Calculated properties

[r²SCAN] Hf at the Σ9 (221)[1-10] symmetric tilt grain boundary in fcc Cu, substituting on the most open Cu site, one solute atom per 0.77 nm² (remark: this method missed its lab check): energy change on moving the solute from a substitutional site in bulk Cu to the segregation site = -0.59 eV
[HSE06 on r²SCAN geometries] amorphous phase of InGaZnO4 (3 K/ps quench), Zn atom (neighbours O at 1.88, 1.96 and 1.97 Å; nearest metal Zn at 2.87 Å; 2.32 Å from the defect) at an O vacancy with one H 4.1 Å away (charge 0; as H on metal; the missing O was bonded to 1 In, 1 Ga and 1 Zn; the metals nearest to the vacant site are In at 2.2 Å, Zn at 2.3 Å, In at 2.5 Å, Zn at 2.5 Å and Zn at 3.2 Å) (remark: a learned potential made the glass; the structure isn't a minimum in HSE06; it may ionize in a larger cell; this form is never the stable one in HSE06): s-channel spin population in the atom's projector augmented-wave sphere = 0.011 electrons, α minus β p-electron population in the atom's PAW sphere = 0.007 electrons, d-projected spin population within the atomic PAW sphere = 0.006 electrons
[rev-vdW-DF2//r²SCAN+rVV10] 4H-SiC(0001) with a monolayer of H (one on each outermost Si atom), etch step (*C)3Si• + PF5(g) → (*C)3SiF + PF4(g) (the dangling bond taking F from PF5), 0.98 nm² supercell (remark: not checked against measurements; on the hexagonally stacked one of this polytype's two terraces): adsorption energy of the pre-reaction complex (negative if exothermic) = -0.20 eV, relative energy of the separated products (separated reactants = 0) = -1.13 eV, energy of reaction from infinitely separated reactants to surface-bound products prior to desorption = -1.36 eV, desorption energy of the gas-phase product = 0.23 eV
[PBEsol ΔSCF on r²SCAN geometries] rutile (titanium dioxide), pair made of an Al atom occupying a Ti lattice site and a Ga atom occupying a Ti lattice site, charge -2, atom: Ga with 6 O at 1.96 to 1.99 Å, part of the defect (remark: such values missed their lab check, which had only other elements): Ga 2p binding energy minus that of gallium substituting for titanium in charge state -1 = 0.01 eV
[HSE] alpha-quartz silica [P3221], pair made of a Zr atom occupying a Si lattice site and F in an interstitial position, charge 0, spin 1/2, about C1 symmetry, nucleus: Si with 4 O at 1.61 Å, 3.32 Å from the atom with the most spin (remark: the isotropic part lacks core polarization): A_iso(²⁹Si) = 2.08 MHz, ²⁹Si anisotropic hyperfine parameter b (with A∥ = a + 2b) = -0.34 MHz
[DD-PBE0 on HSE06 geometries] wurtzite AlN [P63mc], Li on Al's site next to interstitial H, charge 0, spin 1/2, about Cs symmetry, nucleus: N with 3 Al at 1.89 to 1.93 Å and 1 Li at 2.10 Å, with the most spin: a_iso(¹⁴N) = 19.2 MHz, ¹⁴N dipolar HFCC A_dip (A∥ = A_iso + 2A_dip) = 35.1 MHz, quadrupolar coupling constant CQ for nitrogen-14 = 5.61 MHz, net unpaired spin inside the atomic Voronoi polyhedron = 0.749 electrons
[RPBE//r²SCAN+rVV10] bulk CuCl2 [C2/m], etch reaction CuCl2(s) + 2 SMe2(g) → CuCl2(SMe2)2(g) (remark: only r2SCAN+rVV10 has a lab check's verdict): net reaction energy per atom removed = -0.62 eV
[optB86b-vdW] monolayer GaS on a polar monolayer of α-In2Se3-type Ga2S3, 1×1 on 1×1 cells, the polar layer strained to fit, the polar layer's dipole towards GaS, which lies on its fourfold side (remark: not checked against measurements; this method probably binds layers somewhat too strongly): binding energy per area between adjacent layers = 19.37 meV/Å^2
[HSE] P vacancy with added F near the interface of pseudomorphic In0.5Ga0.5As on InP(001), 2.3 Å from interface 1 on the InP side (remark: one site in one model; one charge is only metastable; includes a wider rearrangement of the stack; its depth differs with its charge; this method missed its lab check): E(0/-1) − EV, with EV of In0.5Ga0.5As = 1.27 eV, E(0/-2) − EV, with EV of In0.5Ga0.5As = 1.18 eV, E(-1/-2) − EV, with EV of In0.5Ga0.5As = 1.10 eV
[r²SCAN+rVV10] monoclinic (P21/c) Hf0.5Zr0.5O2 with Y on 12.5% of the cation sites and compensating vacancies on 3.12% of the O sites, clamped to the polar phase's (001) plane at -2% biaxial strain, in its own lowest orientation, one quasi-random Hf14Zr14Y4O62 cell (remark: not checked against measurements): energy relative to the polar orthorhombic Pca2_1 film = 1.3 meV per formula unit
[RPBE//rev-vdW-DF2] Al(C2H5)2(acac)* decomposition to Al(C2H5)2* and acac* over Al/Ru-terminated RuAl(110), acac: acetylacetonate (remark: this method puts whole depositions too far uphill): energy change of the surface reaction, each species adsorbed on its own = 0.30 eV
[rev-vdW-DF2] adsorbed W atom on suspended monolayer WSe2 (2H phase) under 2% biaxial compression: stable charge state at midgap Fermi level = 0.00 e
[HSE] HZO (HfZrO4) [P21], Mn atom occupying a Zr lattice site, alloy with ordered site occupancies: nearest-neighbour Mn–O distance, charge state 0 = 1.87 Å, off-center displacement of Mn (charge state 0) = 0.33 Å, nearest-neighbour Mn–O distance, charge state -1 = 1.91 Å, off-center displacement of Mn (charge state -1) = 0.25 Å, nearest-neighbour Mn–O distance, charge state -2 = 2.07 Å, off-center displacement of Mn (charge state -2) = 0.11 Å
[DD-PBE0 on HSE06 geometries] monoclinic gallium oxide, Au atom occupying a Ga lattice site, charge -1, spin 1/2, on the Ga site with 6 O at a mean 2.00 Å, about C1 symmetry, nucleus: O with 2 Ga at 1.80 Å and 1 Au at 2.09 Å, 2.09 Å from the atom with the most spin: ¹⁷O hyperfine coupling (Axx + Ayy + Azz)/3 = -84.2 MHz, A_dip(¹⁷O) (A∥ = A_iso + 2A_dip) = -12.9 MHz, ¹⁷O quadrupolar coupling constant CQ = 7.45 MHz, net unpaired spin inside the atomic Voronoi polyhedron = 0.081 electrons
[PBEsol ΔSCF on r²SCAN+rVV10 geometries] clean monoclinic HfO2(-111) slab, N atom (bonded to 3 Si, and to Hf of the surface) of intact adsorbed trisilylamine, surface coverage 0.76 nm⁻² (remark: its lab check passed, but had no case like this; at best metastable, as a reacted form is lower): N 1s binding energy (referenced to the vacuum level of the adsorbate-free surface, calibrated to one measured line) = 403.35 eV
[r²SCAN+rVV10] Zr(NEtMe)4 adsorbed on bare GaAs(110), coverage 0.55 per nm², intact: length of the shortest adsorbate-to-surface Zr-As bond = 2.89 Å, length of the shortest adsorbate-to-surface N-Ga bond = 2.06 Å, largest Zr-N bond length change, adsorbed minus free molecule = 0.180 Å, largest C-N bond length change, adsorbed minus free molecule = 0.038 Å, largest C-H bond length change, adsorbed minus free molecule = -0.012 Å
[PBEsol on HSE06 geometries] α-alumina [R-3c], pair made of a C atom occupying an O lattice site and a Ga atom occupying an Al lattice site, spin-1/2 center with charge +3 and roughly C1 symmetry: net unpaired spin on all aluminum atoms combined = 0.08 electrons, net unpaired spin on all carbon atoms combined = 0.53 electrons, net unpaired spin on all gallium atoms combined = 0.04 electrons, net unpaired spin on all oxygen atoms combined = 0.35 electrons
[HSE] InAl7N8 [Cm], Re atom occupying an In lattice site, alloy with ordered site occupancies: lowest stable charge state q = -1 e
[r²SCAN+rVV10//rev-vdW-DF2] atomic H on mixed-terminated (Al/Ir) IrAl(110) precovered with 8.8 CH3 species per nm², 1.02 nm² surface supercell (remark: the same calculation in rev-vdW-DF2 missed its lab check on clean surfaces): formation energy relative to H2(g) = -0.55 eV, ΔE_ads relative to the clean surface (positive = weaker adsorption) = 0.18 eV
[ωB97X-D3(BJ)] gaseous CrO2(CH3CH(CH3)O)Cl: dipole moment = 3.92 D
[r²SCAN] GaSb (F-43m) with a substitutional carbon concentration of 1.1×10²¹ cm⁻³ (6.25% of the antimony sublattice), periodic doping, neutral charge state, lattice vectors held at pristine r2SCAN+rVV10 values, SOC off (remark: not checked against measurements): theoretical forbidden energy gap of the dopant-free host = 0.505 eV
[r²SCAN+rVV10] pristine Al(111) slab, band of the Al-Si stretch of Si bonded to Al and three C (mixed with the motion of the slab's own bonds; one mode per cell) at the reacting site after the step SiMe3(NMe2) → SiMe3* + NMe2*, 1.1 nm² supercell (remark: such values missed their lab check in r2SCAN+rVV10; the product may have lower forms): harmonic normal-mode frequency = 324 1/cm, harmonic freq. (deuterated, H → D) = 311 1/cm
[DD-r²SCAN] diamond cubic silicon [Fd-3m], pair made of Al on a lattice site and a Si interstitial, total spin moment of 1 μB in the +2 charge state and 0 μB in the +1 charge state (remark: it has rearranged away from the named sites; such values missed their lab check): E_rel (q = +2, from the q = +1 geometry) = 0.01 eV, Huang–Rhys factor S for relaxation in charge state +2 from the geometry of charge state +1 = 0.30, effective vibrational quantum ħΩ at charge +2 along the generalized coordinate Q between charge states +2 and +1 = 34 meV, E_rel (q = +1, from the q = +2 geometry) = 0.01 eV, Huang–Rhys factor S for relaxation in charge state +1 from the geometry of charge state +2 = 0.30, effective vibrational quantum ħΩ at charge +1 along the generalized coordinate Q between charge states +2 and +1 = 33 meV
[harmonic transition-state theory on RPBE//rev-vdW-DF2] reaction Ni(iPr-amd)2* → Ni(CH3CH(CH2)NC(CH3)NCH(CH3)CH3)(iPr-amd)* + H* on Al/Ni-terminated NiAl(110) precovered with 21.9 Ni per nm², 1.64 nm² cell, iPr-amd: N,N'-diisopropylacetamidinate (remark: may include the slab's own magnetism; the barrier may be far too high, as the path may not begin at the reactant's lowest pose; the surface itself rearranges; the program warned about an electronic state; may be too fast, as any rise to the separated fragments isn't counted): log₁₀ of the forward rate constant kf (s⁻¹) at 200 °C = -1.0, log₁₀ of the forward rate constant kf (s⁻¹) at 300 °C = 1.4